DFT results

double perovskite Sr2YSbO6 was studied in r2SCAN meta-GGA, where its mean atomic volume equals 14 Å^3/atom.
ZnGa2GeN4 in I-42m was studied in AMSET without the carriers' screening of phonons (r2SCAN's bands fitted to HSE06's, with spin-orbit coupling), where its AMSET-calculated hole mobility μh at 600 K equals 14 cm²/(V s), its (S²σ)_max for hole doping (AMSET, T = 600 K) equals 17.6 μW/(cm K²), its AMSET thermopower at 600 K for 10¹⁹ cm⁻³ hole doping equals 475 uV/K, its maximum p-type thermoelectric figure of merit at 600 K (assumed κL) equals 0.66, its μh (AMSET, 600 K, second-best axis) equals 14 cm²/(V s) and its intrinsic hole–polar-phonon scattering rate at 600 K equals 114.7 per ps.
Within r2SCAN+rVV10, KNaSe in Pnma is found to have a B0 of 25 GPa.
Within r2SCAN+rVV10, harmonic, Ba3Zn2Sb4 in C2/m is found to have an ω_min at cell-doubling q-points (r2SCAN, negative if imaginary) of 31 cm^-1, a max. phonon frequency at q = 0 (r2SCAN, without NAC) of 183 cm^-1, a lowest Γ-point optical phonon frequency (r2SCAN, negative if imaginary) of 51 cm^-1, a mean phonon wavenumber at the r²SCAN level of 98 cm^-1, a zero-point energy (r2SCAN) of 18.2 meV atom⁻¹ and an edge wavenumber ratio ν_high/ν_low for the first gap in the r2SCAN lattice vibration spectrum (1 in the absence of a gap) of 1.15.
Within r2SCAN meta-GGA, the (101) face of lead bismuth niobate (PbBi2Nb2O9) in I4/mmm (remark: perhaps lowered by a distortion) is found to have a γ_surf of 0.7 J/m^2.
Within r2SCAN meta-GGA, Nb4ZnSi (112) in P4/mcc is found to have a γ_surf of 2.3 J/m^2.
Ca5VO6 in C2/m was studied in HSE06 hybrid DFT, where its theoretical minimum direct band gap equals 3.19 eV.
Within HSE06 hybrid DFT, Y2FeCrO6 in P21/c (temperature: 300) is found to have a four-phonon scattering fraction for heat-carrying phonons at 300 K (BTE, HSE06) of 7.7 % and a phonon mean free path at 50% cumulative lattice thermal conductivity at 300 K (BTE, HSE06) of 52.0 nm.
Within r2SCAN meta-GGA, the (012) surface of CaMnO3 in Pnma is found to have a γ_surf of 1.6 J/m^2.
Within AMSET without the carriers' screening of phonons (r2SCAN's bands fitted to HSE06's, with spin-orbit coupling), La3Cu3Bi4 in I-43d is found to have an n-type carrier mobility at 600 K computed with AMSET of 232 cm²/(V s), an AMSET-calculated power factor (PF) at 600 K, maximised over electron concentration of 42.0 μW/(cm K²), a thermoelectric power from AMSET for 10¹⁹ electrons/cm³ at 600 K of -248 uV/K, a peak dimensionless figure of merit for electron carriers at 600 K with an assumed phonon thermal conductivity κph of 1.02, an electron mobility μe at 600 K along the second-highest-mobility axis (AMSET) of 232 cm²/(V s) and an electron POP scattering rate at 600 K (undoped crystal) of 20.9 per ps.
Zn3BeS4 in I-42m was studied in r2SCAN+rVV10, where its calculated density equals 3.85 g/cm3, its energy relative to competing phases equals 10 meV atom⁻¹ and its cohesive energy equals 3.67 eV/atom.
monoclinic YAM was studied in DD-r2SCANH with spin-orbit coupling, where its theoretical energy gap equals 7.5 eV.
Within r2SCAN+U, wolframite-type manganese molybdate is found to have a thermal-conductivity-weighted median phonon mean free path Λ50 at 300 K (Boltzmann transport, r2SCAN with Hubbard U) of 11.5 nm, a Γ_4ph/Γ_total of heat-carrying phonons at 300 K (r2SCAN+U, BTE) of 5.9 % and an enhancement of lattice thermal conductivity by isotopic purification at 300 K (r2SCAN+U) of 0.6 %.
Within r2SCAN+D4, HfGeTe3 (101) in Pnma is found to have a γ_surf of 0.2 J/m^2.
chalcopyrite BeSiAs2 in I-42d (temperature: 300, mass of: As, mass: 31.0) was studied in Boltzmann equation in r2SCAN+rVV10, with As's mass set to 31, where its r2SCAN Boltzmann-transport lattice thermal conductivity κ_lat at 300 K, averaged over x, y and z, with the mass of one element artificially changed equals 109.53 W/mK, its largest eigenvalue of κ_lat (r2SCAN, phonon BTE, T = 300 K, one element's mass altered) equals 109.81 W/mK, its r2SCAN BTE phonon thermal conductivity κph in the direction of poorest heat conduction at 300 K, with one element assigned a different mass equals 108.97 W/mK, its κL,max/κL,min at 300 K (r²SCAN, BTE, mass of one element modified) equals 1.01, its κ_lat (avg., isotopically pure, 300 K, r2SCAN-BTE, mass of one element modified) equals 111.22 W/mK and its mean phonon Γ/ω at 300 K (r2SCAN BTE, atomic mass of one species altered) equals 0.26 %.
Within HSE06 hybrid DFT, barium tetragermanate (BaGe4O9) in P321 is found to have a magnetic moment per atom of 0.0 Bohr magnetons per atom.
Within DD-r2SCANH with spin-orbit coupling, ordered Mg0.75Zn0.25Te in P-43m is found to have a theoretical energy gap of 3.1 eV.
Within r2SCAN meta-GGA, Ti4O3N in Pm-3m is found to have a formation energy from the elements of -2.4 eV/atom.
NiTiTeO6 (0001) in P312 was studied in r2SCAN+U, where its valence band maximum below the vacuum level equals 7.3 eV.
Within r2SCAN meta-GGA, AlSbO3 in R-3 is found to have an electronic dielectric permittivity εel (r2SCAN meta-GGA) of 3.66.
Ni2GaAl2 (02-21) in P-3m1 (without spin polarization) was studied in GGA-PBEsol, where its γ_surf equals 1.8 J/m^2.
BeTe in F-43m (temperature: 300) was studied in r2SCAN meta-GGA, where its c-axis lattice thermal conductivity at 300 K from the Boltzmann transport equation with r2SCAN equals 77.62 W/mK.
Within r2SCAN meta-GGA, olivine-type Lu2ZnS4 is found to have a formation energy from the elements of -1.9 eV/atom.
Ti3ZnO in P4/mbm was studied in phonons alone in PBEsol, at 300 K, where its electron λ_mfp(300 K) equals 2.2 nm.
Within r2SCAN meta-GGA, MAB phase manganese aluminum boride (101) is found to have a γ_surf of 2.1 J/m^2.
Within Boltzmann equation in r2SCAN, CdAlBiTe in R3m is found to have a relative coherence contribution to the lattice thermal conductivity at 300 K (BTE, r2SCAN) of 1.00 %, a ratio of maximum to minimum directional lattice thermal conductivity at 300 K from the Boltzmann transport equation with the r2SCAN functional of 1.15, a smallest principal value of the lattice thermal conductivity tensor at 300 K from the Boltzmann transport equation with r²SCAN of 6.10 W/mK, an average relative linewidth ⟨Γ/ω⟩ at 300 K from the r2SCAN phonon Boltzmann equation of 1.10 %, a Tr(κL)/3 at 300 K from DFT (r2SCAN) and the Boltzmann transport equation of 6.71 W/mK and a direction-averaged κL (r2SCAN, 300 K, 20 nm grains) of 1.7 W/mK.
KCdScTe3 (010) in Cmcm was studied in r2SCAN+rVV10, where its valence band maximum below the vacuum level equals 3.3 eV.
Within r2SCAN meta-GGA, Al4SiC4 in Pnma (temperature: 300, grain: 50) is found to have a direction-averaged phonon thermal conductivity of the isotopically pure crystal at 300 K from the Boltzmann transport equation with r2SCAN of 19.20 W/mK, a Γ_4ph/Γ_total of heat-carrying phonons at 300 K (r2SCAN, BTE) of 4.5 %, a phonon MFP at 50% of cumulative κL at 300 K from the Boltzmann transport equation with r2SCAN of 79.8 nm and a proportion of κ_lat remaining with grain-boundary scattering in 50 nm grains at 300 K (r²SCAN meta-GGA) of 46 %.
Within r2SCAN meta-GGA, MnCoAl2 in P4/mmm is found to have a magnetic moment per atom of 0.6 Bohr magnetons per atom.
spinel cadmium chromite was studied in r2SCAN+U, where its theoretical energy gap equals 2.5 eV.
Within HSE06 hybrid DFT, ordered AgIn0.5Ga0.5O2 in P-3m1 is found to have a theoretical energy gap of 1.8 eV.
Within r2SCAN+rVV10, Sn4Se3S in Pmn21 is found to have a calculated density of 5.71 g/cm3, an energy relative to competing phases of 54 meV atom⁻¹ and a cohesive energy of 3.54 eV/atom.